{"formula": "triclinic Sn4WO11", "sg": "P-1, #2", "xc": "DFT (r2SCAN)", "r2SCAN-BTE κl ∥ a at 300 K [W/(m K)]": 8.88, "lattice thermal conductivity along the b axis at 300 K (BTE, r2SCAN) [W/(m K)]": 13.12, "κL,c(300 K) from DFT (r2SCAN) + phonon BTE [W/(m K)]": 15.29, "Λ50 at 300 K (phonon BTE, r2SCAN) [nm]": 90.4, "mean κ_lat at 300 K with no phonon–isotope scattering (r2SCAN phonon BTE) [W/(m K)]": 12.60, "Γ_4ph/Γ_total of heat-carrying phonons at 300 K (r2SCAN, BTE) [%]": 3.0}
{"formula": "hexagonal SrAs", "sg": "P-62m, #189", "xc": "r2SCAN+rVV10", "r2SCAN-BTE κl ∥ a at 300 K [W/(m K)]": 4.42, "lattice thermal conductivity along the b axis at 300 K (BTE, r2SCAN) [W/(m K)]": 4.42, "κL,c(300 K) from DFT (r2SCAN) + phonon BTE [W/(m K)]": 4.53, "Λ50 at 300 K (phonon BTE, r2SCAN) [nm]": 26.5, "mean κ_lat at 300 K with no phonon–isotope scattering (r2SCAN phonon BTE) [W/(m K)]": 4.47, "Γ_4ph/Γ_total of heat-carrying phonons at 300 K (r2SCAN, BTE) [%]": 7.2}